We ran RPBE//rev-vdW-DF2 on the reaction CHCHCCCHO* → CCCHO* + C2H2* on Mo(321) (remark: not checked against measurements) and found that its reaction energy with each species adsorbed separately is -0.85 eV.
When CCHCH(O)CHCC* + O* → CCHCH(O)CCC* + OH* on Ru(10-11) is calculated with optB88-vdW//rev-vdW-DF2 (remark: not checked against measurements), the reaction energy with each species adsorbed separately is 1.00 eV.